Simulation summary

At the DFT-r2SCAN level, Cu4Ni2Sn3Sb3 in R32, #155 (+3% (11-20) biaxial strain) shows a density of states within about 0.4 eV of the Fermi level of 0.398 states/eV per atom and a mean in-plane stress, positive in tension of 3.819 GPa. According to DFT-HSE06, SrGaB2O6 in R-3, #148 has a density of states within about 0.4 eV of the Fermi level of 0.418 states/eV per atom. At the DFT-r2SCAN level, Nb6C2ON3 in Cm, #8 shows a density of states within about 0.4 eV of the Fermi level of 0.147 states/eV per atom. According to LDA+SOC, Sn3BiSbSe6 in P312 has a density of states within about 0.4 eV of the Fermi level of 0.176 states/eV per atom. According to WC, SrTaP2O8 in C2/m, #12 (+1% (001) biaxial strain) has a density of states within about 0.4 eV of the Fermi level of 0.401 states/eV per atom. At the DFT-r2SCAN level, V2Rh2ZnIn in P4mm, #99 (remark: doubtful) shows a density of states within about 0.4 eV of the Fermi level of 0.805 states/eV per atom. According to DFT-HSE06, Rh2CuSn in I4/mmm has a density of states within about 0.4 eV of the Fermi level of 0.284 states/eV per atom. According to DFT-PBEsol, Cu3Ag3O2 in P1, #1 has a density of states within about 0.4 eV of the Fermi level of 0.295 states/eV per atom, a shear modulus (Hill average) of 33.14 GPa, a Young's modulus (Hill average) of 91.77 GPa, a highest zone-centre vibration of the computed cell of 473.0 cm⁻¹, an energy of mixing from Ag3O and Cu3O in the P-31m structure of 19.68 meV/atom and a Poisson's ratio (Hill average) of 0.385. According to DFT-HSE06, Hf2ZrCN2 in Fmmm, #69 has a density of states within about 0.4 eV of the Fermi level of 0.189 states/eV per atom. At the DFT-r2SCAN level, V3Co6Zn2Ga in Immm shows a density of states within about 0.4 eV of the Fermi level of 0.534 states/eV per atom, a spin polarisation near the Fermi level of 51.17 %, a highest zone-centre vibration of the computed cell of 289.6 cm⁻¹, a largest spin moment on one atom of 0.988 μB and an energy of mixing from VCo2Ga and VCo2Zn in the Fm-3m structure of -0.345 meV/atom. According to vdW-DF-cx, TiHf3SSe7 in P3m1 has a density of states within about 0.4 eV of the Fermi level of 0.183 states/eV per atom. According to DFT-PBEsol, Mn2FeCoAl8 in I4/mmm, #139 has a density of states within about 0.4 eV of the Fermi level of 0.542 states/eV per atom, a spin polarisation near the Fermi level of -26.89 % and a largest spin moment on one atom of 0.993 μB. At the r²SCAN+D3(BJ) level, Sr3CuAg2As3 in R32 shows a density of states within about 0.4 eV of the Fermi level of 0.160 states/eV per atom and an energy of mixing from SrCuAs and SrAgAs in the P-6m2 structure of -1.742 meV/atom. At the TASK level, Ca2Co4B4ON in Cmmm, #65 (uniaxially strained by +2.4% along [100]) shows a density of states within about 0.4 eV of the Fermi level of 0.482 states/eV per atom. According to DFT-r2SCAN, Pd3Pt3Ag2 in P2/m, #10 has a density of states within about 0.4 eV of the Fermi level of 1.116 states/eV per atom, a highest zone-centre vibration of the computed cell of 215.1 cm⁻¹ and an energy of mixing from Pt3Ag and Pd3Ag in the R-3m structure of -18.21 meV/atom. At the SOGGA11 level, La3Tl2Ga in P-3m1, #164 (remark: doubtful: the cell isn't fully relaxed) shows a density of states within about 0.4 eV of the Fermi level of 0.829 states/eV per atom.